Calculated properties

r2SCAN+rVV10 predicts that orthorhombic In1 Sb1 Sr2 Te5 (Cmc2$_{1}$, no. 36) has an electron occupation of the 5s subshell per indium atom of 1.1, an occupied In 5s band centre relative to the VBM of -6.19 eV, an electron occupation of the 5p subshell per indium atom of 1.8, an electron occupation of the 5s subshell per antimony atom of 1.9, an occupied Sb 5s band centre relative to the VBM of -8.61 eV and an electron occupation of the 5p subshell per antimony atom of 2.7.
r2SCAN+rVV10 gives monoclinic gallium telluride Ga$_{2}$Te$_{3}$ (C2/m, no. 12) an electron occupation of the 4s subshell per gallium atom of 1.2, an occupied Ga 4s band centre relative to the VBM of -6.93 eV, an electron occupation of the 4p subshell per gallium atom of 1.9, an electron occupation of the 5s subshell per tellurium atom of 1.7, an occupied Te 5s band centre relative to the VBM of -10.97 eV and an electron occupation of the 5p subshell per tellurium atom of 4.2.
r2SCAN predicts that orthorhombic intermetallic Pd$_{2}$In (Pnma, no. 62) has an electron occupation of the 4d subshell per palladium atom of 9.4, an occupied Pd 4d band centre relative to E$_{F}$ of -2.81 eV, an electron occupation of the 5s subshell per indium atom of 1.1, an occupied In 5s band centre relative to E$_{F}$ of -6.20 eV, an electron occupation of the 5p subshell per indium atom of 1.9 and an occupied In 5p band centre relative to E$_{F}$ of -3.63 eV.
r2SCAN+rVV10 gives monoclinic B1 K3 S3 (P2$_{1}$/c, no. 14) an electron occupation of the 3p subshell per potassium atom of 6.0, an occupied K 3p band centre relative to the VBM of -13.48 eV, an electron occupation of the 2p subshell per boron atom of 2.3, an electron occupation of the 3p subshell per sulfur atom of 4.9 and an occupied S 3p band centre relative to the VBM of -1.89 eV.
r2SCAN predicts that orthorhombic intermetallic Y$_{3}$Ag$_{3}$In$_{8}$ (Immm, no. 71) has an electron occupation of the 4d subshell per yttrium atom of 2.1, an occupied Y 4d band centre relative to E$_{F}$ of -2.13 eV, an electron occupation of the 4d subshell per silver atom of 9.8, an occupied Ag 4d band centre relative to E$_{F}$ of -5.31 eV, an electron occupation of the 5s subshell per indium atom of 1.1 and an occupied In 5s band centre relative to E$_{F}$ of -6.21 eV.
r2SCAN gives YTi2CoIr (I4mm) an electron occupation of the 5d subshell per iridium atom of 8.0 and an occupied Ir 5d band centre relative to E$_{F}$ of -3.30 eV.
r2SCAN gives monoclinic intermetallic Nb$_{6}$Mo (C2/m, no. 12) an electron occupation of the 4d subshell per niobium atom of 4.2, an occupied Nb 4d band centre relative to E$_{F}$ of -1.74 eV, an electron occupation of the 4d subshell per molybdenum atom of 5.3 and an occupied Mo 4d band centre relative to E$_{F}$ of -1.92 eV.
r2SCAN+rVV10 predicts that Cs2NaAcCl6 (P21/c) has an electron occupation of the 5p subshell per cesium atom of 6.0, an occupied Cs 5p band centre relative to the VBM of -5.71 eV, an electron occupation of the 6d subshell per actinium atom of 1.6, an electron occupation of the 5f subshell per actinium atom of 0.5, an occupied Ac 5f band centre relative to the VBM of -0.72 eV and an electron occupation of the 3p subshell per chlorine atom of 5.6.
r2SCAN+U gives trigonal potassium tin molybdenum fluoride KSnMoF$_{6}$ (P3, no. 143) an electron occupation of the 4d subshell per molybdenum atom of 3.9, an occupied Mo 4d band centre relative to the VBM of -2.55 eV, an electron occupation of the 2p subshell per fluorine atom of 5.6 and an occupied F 2p band centre relative to the VBM of -4.30 eV.
r2SCAN+rVV10 gives Cs2LiCaCl5 (Cmc21) an electron occupation of the 5p subshell per cesium atom of 6.0, an occupied Cs 5p band centre relative to the VBM of -5.86 eV, an electron occupation of the 3p subshell per chlorine atom of 5.8 and an occupied Cl 3p band centre relative to the VBM of -1.06 eV.
r2SCAN predicts that monoclinic As2 Cu2 O4 Te2 Y1 (C2/m, no. 12) has an electron occupation of the 5p subshell per tellurium atom of 4.5 and an occupied Te 5p band centre relative to E$_{F}$ of -3.05 eV.
r2SCAN gives tetragonal intermetallic TaMo$_{2}$ (I4/mmm, no. 139) an electron occupation of the 5d subshell per tantalum atom of 3.9, an occupied Ta 5d band centre relative to E$_{F}$ of -2.40 eV, an electron occupation of the 4d subshell per molybdenum atom of 5.2 and an occupied Mo 4d band centre relative to E$_{F}$ of -2.44 eV.
r2SCAN predicts that tetragonal Ag2 Au1 Mg2 Sc2 Tl1 (P$\bar{4}$m2, no. 115) has an electron occupation of the 3d subshell per scandium atom of 2.0, an occupied Sc 3d band centre relative to E$_{F}$ of -1.84 eV, an electron occupation of the 4d subshell per silver atom of 9.8, an occupied Ag 4d band centre relative to E$_{F}$ of -5.24 eV, an electron occupation of the 5d subshell per gold atom of 9.7 and an occupied Au 5d band centre relative to E$_{F}$ of -5.01 eV.
r2SCAN predicts that tetragonal intermetallic Tb$_{4}$Co$_{3}$Ga$_{16}$ (P4/mmm, no. 123) has an electron occupation of the 5d subshell per terbium atom of 2.5, an occupied Tb 5d band centre relative to E$_{F}$ of -2.92 eV, an electron occupation of the 3d subshell per cobalt atom of 8.0, an occupied Co 3d band centre relative to E$_{F}$ of -1.70 eV, an electron occupation of the 4s subshell per gallium atom of 1.1 and an occupied Ga 4s band centre relative to E$_{F}$ of -6.54 eV.
r2SCAN predicts that orthorhombic intermetallic AgInSn (Ima2, no. 46) has an electron occupation of the 5s subshell per tin atom of 1.6, an occupied Sn 5s band centre relative to E$_{F}$ of -6.80 eV, an electron occupation of the 5p subshell per tin atom of 2.5 and an occupied Sn 5p band centre relative to E$_{F}$ of -3.16 eV.
r2SCAN+U gives Ca2MnAl2Si3O13 (P21/m) an electron occupation of the 3d subshell per manganese atom of 4.7, an occupied Mn 3d band centre relative to the VBM of -5.77 eV, an electron occupation of the 3p subshell per aluminum atom of 0.7, an occupied Al 3p band centre relative to the VBM of -4.75 eV, an electron occupation of the 3p subshell per silicon atom of 0.9 and an occupied Si 3p band centre relative to the VBM of -5.46 eV.
r2SCAN+rVV10 gives orthorhombic cesium lithium protactinium selenide CsLiPaSe$_{3}$ (Cmcm, no. 63) an electron occupation of the 5p subshell per cesium atom of 6.0, an occupied Cs 5p band centre relative to the VBM of -9.13 eV, an electron occupation of the 6d subshell per protactinium atom of 2.4, an electron occupation of the 5f subshell per protactinium atom of 1.8, an occupied Pa 5f band centre relative to the VBM of -1.01 eV and an electron occupation of the 4p subshell per selenium atom of 4.7.
r2SCAN predicts that cubic intermetallic TaCr$_{4}$Al (F$\bar{4}$3m, no. 216) has an electron occupation of the 5d subshell per tantalum atom of 4.1, an occupied Ta 5d band centre relative to E$_{F}$ of -2.10 eV, an electron occupation of the 3d subshell per chromium atom of 5.2, an occupied Cr 3d band centre relative to E$_{F}$ of -1.99 eV, an electron occupation of the 3p subshell per aluminum atom of 2.3 and an occupied Al 3p band centre relative to E$_{F}$ of -3.37 eV.
r2SCAN+rVV10 gives monoclinic C$_{11}$H$_{10}$BrNO$_{2}$ (P2$_{1}$, no. 4) an electron occupation of the 2p subshell per nitrogen atom of 3.6, an occupied N 2p band centre relative to the VBM of -5.36 eV, an electron occupation of the 4p subshell per bromine atom of 5.1 and an occupied Br 4p band centre relative to the VBM of -1.02 eV.
r2SCAN+rVV10 gives triclinic C$_{12}$H$_{11}$IO (P$\bar{1}$, no. 2) an electron occupation of the 2p subshell per carbon atom of 2.8, an occupied C 2p band centre relative to the VBM of -4.57 eV, an electron occupation of the 1s subshell per hydrogen atom of 0.7, an occupied H 1s band centre relative to the VBM of -5.43 eV, an electron occupation of the 2p subshell per oxygen atom of 4.3 and an occupied O 2p band centre relative to the VBM of -3.55 eV.
r2SCAN+rVV10 predicts that orthorhombic intermetallic Sr$_{2}$Ni (Pnma, no. 62) has an electron occupation of the 3d subshell per nickel atom of 9.1 and an occupied Ni 3d band centre relative to E$_{F}$ of -1.65 eV.
r2SCAN predicts that low-temperature Ni$_{3}$Sn$_{2}$ has an electron occupation of the 3d subshell per nickel atom of 8.9, an occupied Ni 3d band centre relative to E$_{F}$ of -1.95 eV, an electron occupation of the 5s subshell per tin atom of 1.5, an occupied Sn 5s band centre relative to E$_{F}$ of -8.08 eV, an electron occupation of the 5p subshell per tin atom of 2.9 and an occupied Sn 5p band centre relative to E$_{F}$ of -3.91 eV.
r2SCAN+U+rVV10 gives CuF2·2H2O (C2/m) an electron occupation of the 2p subshell per fluorine atom of 5.7 and an occupied F 2p band centre relative to the VBM of -2.51 eV.
r2SCAN predicts that tetragonal intermetallic Hf$_{2}$PdCu (P4/mmm, no. 123) has an electron occupation of the 5d subshell per hafnium atom of 3.1, an occupied Hf 5d band centre relative to E$_{F}$ of -2.47 eV, an electron occupation of the 4d subshell per palladium atom of 9.1, an occupied Pd 4d band centre relative to E$_{F}$ of -4.11 eV, an electron occupation of the 3d subshell per copper atom of 9.6 and an occupied Cu 3d band centre relative to E$_{F}$ of -3.49 eV.
r2SCAN gives Pr2Sn2O7 (Fd-3m) an electron occupation of the 5d subshell per praseodymium atom of 1.2, an occupied Pr 5d band centre relative to the VBM of -2.20 eV, an electron occupation of the 5s subshell per tin atom of 0.7, an occupied Sn 5s band centre relative to the VBM of -5.92 eV, an electron occupation of the 5p subshell per tin atom of 0.9 and an occupied Sn 5p band centre relative to the VBM of -3.30 eV.
r2SCAN+rVV10 gives monoclinic Ag₃Ba₂S₆U (#12) an electron occupation of the 4d subshell per silver atom of 9.8, an occupied Ag 4d band centre relative to the VBM of -3.54 eV, an electron occupation of the 5p subshell per barium atom of 6.0, an occupied Ba 5p band centre relative to the VBM of -12.68 eV, an electron occupation of the 6d subshell per uranium atom of 2.7 and an electron occupation of the 5f subshell per uranium atom of 2.9.
r2SCAN+rVV10 predicts that orthorhombic Ga1 Ge1 K1 Te3 (Cmcm, no. 63) has an electron occupation of the 3p subshell per potassium atom of 6.0, an occupied K 3p band centre relative to E$_{F}$ of -14.68 eV, an electron occupation of the 4s subshell per gallium atom of 1.2, an occupied Ga 4s band centre relative to E$_{F}$ of -7.32 eV, an electron occupation of the 4p subshell per gallium atom of 1.9 and an electron occupation of the 4s subshell per germanium atom of 1.9.
r2SCAN gives orthorhombic intermetallic V$_{5}$Mo$_{3}$ (Cmmm, no. 65) an electron occupation of the 3d subshell per vanadium atom of 3.9, an occupied V 3d band centre relative to E$_{F}$ of -1.46 eV, an electron occupation of the 4d subshell per molybdenum atom of 5.4 and an occupied Mo 4d band centre relative to E$_{F}$ of -2.31 eV.
r2SCAN+rVV10 predicts that C15H8F3NO2 (Cc) has an electron occupation of the 2p subshell per nitrogen atom of 3.5, an occupied N 2p band centre relative to the VBM of -5.39 eV, an electron occupation of the 2p subshell per fluorine atom of 5.1 and an occupied F 2p band centre relative to the VBM of -5.80 eV.
r2SCAN gives rhombohedral intermetallic YMgPd$_{4}$Zn$_{2}$ (R$\bar{3}$m, no. 166) an electron occupation of the 4d subshell per yttrium atom of 2.1, an occupied Y 4d band centre relative to E$_{F}$ of -2.86 eV, an electron occupation of the 4d subshell per palladium atom of 9.5, an occupied Pd 4d band centre relative to E$_{F}$ of -3.29 eV, an electron occupation of the 3d subshell per zinc atom of 10 and an occupied Zn 3d band centre relative to E$_{F}$ of -7.34 eV.
r2SCAN predicts that triclinic intermetallic Mg$_{7}$ZnIn$_{12}$ (P$\bar{1}$, no. 2) has an electron occupation of the 3d subshell per zinc atom of 10, an occupied Zn 3d band centre relative to E$_{F}$ of -7.68 eV, an electron occupation of the 5s subshell per indium atom of 1.4, an occupied In 5s band centre relative to E$_{F}$ of -5.20 eV, an electron occupation of the 5p subshell per indium atom of 2.3 and an occupied In 5p band centre relative to E$_{F}$ of -2.90 eV.
r2SCAN predicts that orthorhombic strontium rhodium arsenide Sr$_{3}$Rh$_{6}$As$_{5}$ (Pmmn, no. 59) has an electron occupation of the 4d subshell per rhodium atom of 8.4, an occupied Rh 4d band centre relative to E$_{F}$ of -2.83 eV, an electron occupation of the 4s subshell per arsenic atom of 1.6, an occupied As 4s band centre relative to E$_{F}$ of -11.94 eV, an electron occupation of the 4p subshell per arsenic atom of 3.7 and an occupied As 4p band centre relative to E$_{F}$ of -4.20 eV.